Calculated properties

GLLB-SC gives an atomically thin sheet of SnBiSbTe4 (under an in-plane biaxial strain of +1.5%) a reciprocal of the direction-averaged inverse hole effective mass of 0.764 m0.
GFN1-xTB (tight binding) gives ZrSi5N8 [Pm] (in the GeSi5N8 lattice) a reciprocal of the direction-averaged inverse hole effective mass of 2.234 m0.
PBEsol predicts that ScGaAl2N4 [Cm] has a reciprocal of the direction-averaged inverse hole effective mass of 1.632 m0.
LDA gives BaPbZr2O6 [Cmmm] a reciprocal of the direction-averaged inverse hole effective mass of 0.536 m0 and an energy relative to the Amm2 phase of 8.91 meV/atom.
rev-vdW-DF2 gives YGe2SbTe5 [P3m1] (pressurized to 1 GPa) a reciprocal of the direction-averaged inverse hole effective mass of 0.134 m0.
LDA (VWN) gives LaCuOSe [P4/nmm] (-1% biaxial strain in the (110) plane) a reciprocal of the direction-averaged inverse hole effective mass of 0.564 m0. In the lab, LaCuOSe (P4/nmm) shows a hole mass of 1.6 m_e (film, 1.7e+21 carriers per cm³, Mg-doped, degenerate, Drude analysis with Hall data, free-carrier absorption).
GFN1-xTB (tight binding) predicts that beta-Si3N4 [P63/m] has a reciprocal of the direction-averaged inverse hole effective mass of 1.674 m0.
PBE+D3(BJ) gives WMoS3Se [P3m1] ((0001) in-plane biaxial strain of +2.4%, no out-of-plane cell relaxation) a reciprocal of the direction-averaged inverse hole effective mass of 0.658 m0, an elastic strain energy of 16.46 meV/atom and a mean in-plane stress (negative in compression) of 6.102 GPa.
r²SCAN predicts that Sn3N4 [P31c] (remark: doubtful) has a reciprocal of the direction-averaged inverse hole effective mass of 1.495 m0.
WC predicts that monoclinic HfO2 [P21/c] (remark: doubtful) has a reciprocal of the direction-averaged inverse hole effective mass of 2.552 m0.
GFN1-xTB (tight binding) gives h-BN [P63/mmc] (-1.5% (0001) biaxial strain) (remark: doubtful) a reciprocal of the direction-averaged inverse hole effective mass of 1.216 m0.
PBEsol predicts that SnSi4C5 [P3m1] (+1.5% biaxial strain in the (0001) plane) has a reciprocal of the direction-averaged inverse hole effective mass of 0.605 m0, an elastic strain energy of 7.597 meV/atom and a mean in-plane stress (negative in compression) of 7.112 GPa.
PBEsol gives AlInN2 [P4/mmm] a reciprocal of the direction-averaged inverse hole effective mass of 0.410 m0.
LDA predicts that InGaAl2P4 [Cm] (-3% (001) biaxial strain) has a reciprocal of the direction-averaged inverse hole effective mass of 0.270 m0.
r2SCAN+rVV10 predicts that anhydrite (CaSO4) [Cmcm] (+1% (100) biaxial strain) (remark: doubtful) has a reciprocal of the direction-averaged inverse hole effective mass of 3.487 m0.
PBE gives baddeleyite-type TiO2 [P21/c] a reciprocal of the direction-averaged inverse hole effective mass of 1.014 m0. When TiO2 (anatase, I41/amd) is measured, the hole mass is 0.8 m_e.
LDA gives Cu4In3AlO8 [P2/m] (uniaxial [001] strain of +1%) (remark: doubtful) a reciprocal of the direction-averaged inverse hole effective mass of 1.408 m0.
PBE predicts that ScIn2AlN4 [Fmmm] (remark: doubtful) has a reciprocal of the direction-averaged inverse hole effective mass of 0.689 m0.
PBEsol gives CaVAsO6 [Cm] (+0.5% (001) biaxial strain) (remark: doubtful) a reciprocal of the direction-averaged inverse hole effective mass of 6.409 m0.
PBEsol gives InAlSb2 [P-4m2] a reciprocal of the direction-averaged inverse hole effective mass of 0.088 m0.
r²SCAN predicts that HfZrSi2O8 [P2] has a reciprocal of the direction-averaged inverse hole effective mass of 1.478 m0.
r2SCAN+rVV10 predicts that PbCaZr2O6 [Cmmm] has a reciprocal of the direction-averaged inverse hole effective mass of 0.523 m0, a polycrystalline shear modulus in the Voigt-Reuss-Hill approximation of 90.47 GPa, an E_Hill of 229.7 GPa, a VRH Poisson's ratio of 0.269 and a longitudinal acoustic velocity (polycrystalline average) of 6.681 km/s.
PBEsol gives GeTiO3 [R-3] (-2% (0001) biaxial strain) a reciprocal of the direction-averaged inverse hole effective mass of 0.562 m0.
LDA gives PbGeO2 [Cm] (on the lattice of SnGeO2) (remark: doubtful) a reciprocal of the direction-averaged inverse hole effective mass of 2.014 m0.